Calculated properties

Crystal & Space group & Theory & Result \\
\hline
U$_2$Pd$_2$Sn & #127 & r²SCAN & states at the Fermi level per eV per atom of its element (U 6d) 0.60; states at the Fermi level per eV per atom of its element (U 5f) 1.43; states at the Fermi level per eV per atom of its element (Pd 4d) 0.15; states at the Fermi level per eV per atom of its element (Sn 5s) 0.018; states at the Fermi level per eV per atom of its element (Sn 5p) 0.34 \\
ZrTaIr$_2$ & #38 & r²SCAN & states at the Fermi level per eV per atom of its element (Zr 4d) 0.62; states at the Fermi level per eV per atom of its element (Ta 5d) 0.71; states at the Fermi level per eV per atom of its element (Ir 5d) 0.26 \\
Ho$_2$In & #194 & r²SCAN & states at the Fermi level per eV per atom of its element (Ho 5d) 1.17; states at the Fermi level per eV per atom of its element (In 5s) 0.013; states at the Fermi level per eV per atom of its element (In 5p) 0.25 \\
Mg$_6$GaSi & #38 & r²SCAN & states at the Fermi level per eV per atom of its element (Ga 4s) 0.042; states at the Fermi level per eV per atom of its element (Ga 4p) 0.82; states at the Fermi level per eV per atom of its element (Si 3p) 0.55 \\
TiPd$_5$Cu$_2$ & #55 & r²SCAN & states at the Fermi level per eV per atom of its element (Ti 3d) 0.67; states at the Fermi level per eV per atom of its element (Pd 4d) 0.21; states at the Fermi level per eV per atom of its element (Cu 3d) 0.087 \\
potassium graphite (KC$_8$) & #70 & r²SCAN & states at the Fermi level per eV per atom of its element (C 2p) 0.19 \\
CaMgIn & #139 & r²SCAN & states at the Fermi level per eV per atom of its element (Ca 3d) 0.51; states at the Fermi level per eV per atom of its element (In 5s) 0.020; states at the Fermi level per eV per atom of its element (In 5p) 0.86 \\
Nb$_6$GaAl & #200 & r²SCAN & states at the Fermi level per eV per atom of its element (Nb 4d) 1.59; states at the Fermi level per eV per atom of its element (Ga 4s) 0.048; states at the Fermi level per eV per atom of its element (Ga 4p) 0.48; states at the Fermi level per eV per atom of its element (Al 3p) 0.41 \\
ScFeRh$_4$Al$_2$ & #123 & r²SCAN & states at the Fermi level per eV per atom of its element (Sc 3d) 0.078; states at the Fermi level per eV per atom of its element (Fe 3d) 0.38; states at the Fermi level per eV per atom of its element (Rh 4d) 0.19; states at the Fermi level per eV per atom of its element (Al 3p) 0.092 \\
Ba$_2$Zn$_4$GaSi$_3$ & #115 & r²SCAN & states at the Fermi level per eV per atom of its element (Ba 5d) 0.27; states at the Fermi level per eV per atom of its element (Zn 3d) 0.013; states at the Fermi level per eV per atom of its element (Ga 4s) 0.079; states at the Fermi level per eV per atom of its element (Ga 4p) 0.41; states at the Fermi level per eV per atom of its element (Si 3p) 0.37 \\
ScMnRhPt & #216 & r²SCAN & states at the Fermi level per eV per atom of its element (Sc 3d) 0.28; states at the Fermi level per eV per atom of its element (Mn 3d) 0.10; states at the Fermi level per eV per atom of its element (Rh 4d) 0.35; states at the Fermi level per eV per atom of its element (Pt 5d) 0.18 \\
YNiPdSi₂ & I4̄m2, #119 & r²SCAN & states at the Fermi level per eV per atom of its element (Y 4d) 0.66; states at the Fermi level per eV per atom of its element (Ni 3d) 0.82; states at the Fermi level per eV per atom of its element (Pd 4d) 0.33; states at the Fermi level per eV per atom of its element (Si 3p) 0.34 \\
Ac$_2$TlIn & #225 & r²SCAN & states at the Fermi level per eV per atom of its element (Ac 6d) 0.75; states at the Fermi level per eV per atom of its element (Ac 5f) 0.088; states at the Fermi level per eV per atom of its element (Tl 6s) 0.041; states at the Fermi level per eV per atom of its element (Tl 6p) 0.38; states at the Fermi level per eV per atom of its element (In 5s) 0.047; states at the Fermi level per eV per atom of its element (In 5p) 0.37 \\
Y$_2$In$_3$SnTe$_6$ & #12 & r2SCAN+rVV10 & states at the Fermi level per eV per atom of its element (Te 5p) 0.24 \\
Sc$_3$Ti$_4$ & #176 & r²SCAN & states at the Fermi level per eV per atom of its element (Sc 3d) 0.88; states at the Fermi level per eV per atom of its element (Ti 3d) 0.78 \\
Hf2SbAs & R3m & r²SCAN & states at the Fermi level per eV per atom of its element (Hf 5d) 0.12; states at the Fermi level per eV per atom of its element (Sb 5s) 0.001; states at the Fermi level per eV per atom of its element (Sb 5p) 0.011; states at the Fermi level per eV per atom of its element (As 4s) 0.00; states at the Fermi level per eV per atom of its element (As 4p) 0.006 \\
Hf$_2$PtAl$_3$ & #194 & r²SCAN & states at the Fermi level per eV per atom of its element (Hf 5d) 1.18; states at the Fermi level per eV per atom of its element (Pt 5d) 0.28; states at the Fermi level per eV per atom of its element (Al 3p) 0.15 \\
BaNiHfS$_3$ & #63 & r²SCAN & states at the Fermi level per eV per atom of its element (Ba 5d) 0.044; states at the Fermi level per eV per atom of its element (Ni 3d) 0.24; states at the Fermi level per eV per atom of its element (Hf 5d) 0.12; states at the Fermi level per eV per atom of its element (S 3p) 0.035 \\
Cr8N & P42/mnm & r²SCAN & states at the Fermi level per eV per atom of its element (Cr 3d) 0.47; states at the Fermi level per eV per atom of its element (N 2p) 0.066 \\
Y$_6$Ru$_5$Au & #71 & r²SCAN & states at the Fermi level per eV per atom of its element (Y 4d) 0.38; states at the Fermi level per eV per atom of its element (Ru 4d) 0.47; states at the Fermi level per eV per atom of its element (Au 5d) 0.067 \\
Nb4ZnB & P4/mcc & r²SCAN & states at the Fermi level per eV per atom of its element (Nb 4d) 0.88; states at the Fermi level per eV per atom of its element (Zn 3d) 0.032; states at the Fermi level per eV per atom of its element (B 2p) 0.17 \\
Ni5Si3 & C2/c & r²SCAN & states at the Fermi level per eV per atom of its element (Ni 3d) 0.54; states at the Fermi level per eV per atom of its element (Si 3p) 0.29 \\
La$_2$YAg$_5$ & #139 & r²SCAN & states at the Fermi level per eV per atom of its element (La 5d) 1.28; states at the Fermi level per eV per atom of its element (La 4f) 0.14; states at the Fermi level per eV per atom of its element (Y 4d) 1.77; states at the Fermi level per eV per atom of its element (Ag 4d) 0.061 \\
Ni4CuSi & C2/m & r²SCAN & states at the Fermi level per eV per atom of its element (Ni 3d) 0.70; states at the Fermi level per eV per atom of its element (Cu 3d) 0.20; states at the Fermi level per eV per atom of its element (Si 3p) 0.22 \\
ScZrPdPt & #216 & r²SCAN & states at the Fermi level per eV per atom of its element (Sc 3d) 0.78; states at the Fermi level per eV per atom of its element (Zr 4d) 1.23; states at the Fermi level per eV per atom of its element (Pd 4d) 0.28; states at the Fermi level per eV per atom of its element (Pt 5d) 0.29 \\
La$_3$Ru$_2$ & #167 & r²SCAN & states at the Fermi level per eV per atom of its element (La 5d) 0.39; states at the Fermi level per eV per atom of its element (La 4f) 0.028; states at the Fermi level per eV per atom of its element (Ru 4d) 0.19 \\
Sr$_2$FeRhO$_6$ & #225 & r2SCAN+U & states at the Fermi level per eV per atom of its element (Sr 4d) 0.041; states at the Fermi level per eV per atom of its element (Fe 3d) 0.092; states at the Fermi level per eV per atom of its element (Rh 4d) 1.24; states at the Fermi level per eV per atom of its element (O 2p) 0.19 \\
TaNbMoCr & #216 & r²SCAN & states at the Fermi level per eV per atom of its element (Ta 5d) 0.50; states at the Fermi level per eV per atom of its element (Nb 4d) 0.51; states at the Fermi level per eV per atom of its element (Mo 4d) 0.46; states at the Fermi level per eV per atom of its element (Cr 3d) 1.08 \\
La3Zn3Ge2 & Cmcm & r²SCAN & states at the Fermi level per eV per atom of its element (La 5d) 1.09; states at the Fermi level per eV per atom of its element (La 4f) 0.064; states at the Fermi level per eV per atom of its element (Zn 3d) 0.011; states at the Fermi level per eV per atom of its element (Ge 4s) 0.013; states at the Fermi level per eV per atom of its element (Ge 4p) 0.15 \\
Sc5Ru4In & P4/mmm & r²SCAN & states at the Fermi level per eV per atom of its element (Sc 3d) 0.44; states at the Fermi level per eV per atom of its element (Ru 4d) 0.37; states at the Fermi level per eV per atom of its element (In 5s) 0.028; states at the Fermi level per eV per atom of its element (In 5p) 0.43 \\
Ti$_2$Pt$_9$Zn & #123 & r²SCAN & states at the Fermi level per eV per atom of its element (Ti 3d) 0.17; states at the Fermi level per eV per atom of its element (Pt 5d) 0.64; states at the Fermi level per eV per atom of its element (Zn 3d) 0.003 \\
La$_2$AuIn$_3$ & #25 & r²SCAN & states at the Fermi level per eV per atom of its element (La 5d) 1.05; states at the Fermi level per eV per atom of its element (La 4f) 0.096; states at the Fermi level per eV per atom of its element (Au 5d) 0.083; states at the Fermi level per eV per atom of its element (In 5s) 0.023; states at the Fermi level per eV per atom of its element (In 5p) 0.34 \\